Calculated properties

Task: estimate the r²SCAN result for CoAgInBi (Pmn21) (-2.25% uniaxial strain along [100]).
Answer: volume 20.4 Å³ per atom

Task: estimate the GGA-PBEsol result for monoclinic Mo2Cr3C2 (C2/m) (+1.2% [100] uniaxial strain).
Answer: volume 10.3 Å³ per atom